Simulation summary

| compound | symmetry | case | method | remark | result |
|---|---|---|---|---|---|
| Ni3Fe2 | R-3m | +1.5% biaxial strain in (0001), no Poisson relaxation | PBEsol | - | electronic density of states near the Fermi level (within about 0.2 eV) 1.191 states/eV per atom; spin polarisation in the vicinity of the Fermi level -62.13 %; maximum local spin moment 2.484 Bohr magnetons; ΔE vs. the undeformed cell 6.641 meV per atom; ⟨σ∥⟩ (tension positive) 6.949 GPa |
| HfAl2CaO6 | R32 | - | LDA | - | orientationally averaged effective hole mass (harmonic average) 0.923 m_0 |
| ZrHf3O8 | I-42m | uniaxially strained by +1% along [001] | PBEsol | - | ΔE vs. the undeformed cell 0.923 meV per atom; uniaxial tensile stress (negative in compression) 2.981 GPa |
| LaSrRbTeO6 | F-43m | under biaxial strain of +1.6% in the (111) plane | PBE | doubtful: the cells may differ in a second way, such as a distortion that only some of them made, so their differences needn't come from the stated change | computed Eg (direct) 3.002 eV |
| VLiCs2O4 | Cmc2_1 | under biaxial strain of +1% in the (001) plane | PBEsol | - | ΔE vs. the undeformed cell 0.550 meV per atom; ⟨σ∥⟩ (tension positive) 0.670 GPa |
| In4GaAl2P7 | R3m | at 2 GPa | PET-OMAD-S (machine-learned potential) | - | volume per atom 23 A^3/atom |
| GeSi3 | R3m | -1% biaxial strain in the (0001) plane | GFN1-xTB (tight binding) | - | computed Eg (direct) 0.932 eV |
| TiVN2 | P-3m1 | - | LDA | - | electronic density of states near the Fermi level (within about 0.2 eV) 0.791 states/eV per atom; avg. Fermi velocity vF 2.606 10⁵ m/s; maximum local spin moment 0.000 Bohr magnetons; polycrystalline shear modulus in the Voigt-Reuss-Hill approximation 202.8 GPa; Young's modulus (Voigt–Reuss–Hill average) 504.1 GPa; stiffness matrix element C11 536.3 GPa |
| SrZnO2 | P4/mmm | - | PBE | - | polycrystalline shear modulus in the Voigt-Reuss-Hill approximation 62.75 GPa; Young's modulus (Voigt–Reuss–Hill average) 157.2 GPa; stiffness matrix element C11 182.9 GPa; stiffness matrix element C12 78.19 GPa; stiffness matrix element C13 57.58 GPa; stiffness matrix element C33 201.2 GPa |
| In3AlSb4 | Pmm2 | -1.5% biaxial strain in the (100) plane | PBEsol | - | d_max from In to its first coordination shell 2.793 Å; strain component in the direction normal to (100) 1.124 % |
| Zn3MgS4 | P3m1 | under biaxial strain of +1% in the (0001) plane | MACE-MPA-0+D3(BJ) (machine-learned potential) | - | ΔE vs. the undeformed cell 1.682 meV per atom; ⟨σ∥⟩ (tension positive) 1.319 GPa |
| Ga3Nd | Pm-3m | - | WC | - | electronic density of states near the Fermi level (within about 0.4 eV) 1.463 states/eV per atom; maximum local spin moment 3.189 Bohr magnetons |